Calculated properties

[MACE-MPA-0 (machine-learned potential)] ZrTiSi2 (space group Pmn21), +0.5% biaxial strain in the (001) plane: strain energy = 0.812 meV atom⁻¹, average in-plane stress (σxx + σyy)/2 (tensile > 0) = 1.606 GPa
[DFT (LDA)] Cd2AsCl (space group R3m) (remark: doubtful: the cell is unstable against strain in DFT): incompressibility = 38 GPa
[DFT-PBEsol] LuBiAl2O6 (space group Fm-3m): calculated direct gap Eg,dir = 2.478 eV
[DFT-PBEsol] AgBiCl4, sheet, +4% uniaxial strain along a shortest lattice vector: in-plane lateral strain = -1.762 %
[DFT-PBE] ScGa3Al2N6 (space group Cm): harmonic average of the effective mass of holes over crystal directions = 1.436 m0
[rVV10] GeCr2SiSe6 (space group R3): average volume per atom = 22.9 A^3/atom
[DFT-r2SCAN] HfTi3Si2Ge2 (space group Pm), -2.25% biaxial strain in the (001) plane, other dimensions held: average nearest-neighbor distance = 2.500 Å, shortest Ge–neighbor distance in the first coordination shell = 2.524 Å, maximum first-shell Ge–neighbour separation r_max = 2.954 Å
[DFT-r2SCAN] Pb2Si2CGe3 (space group Pm): average volume per atom = 22.8 A^3/atom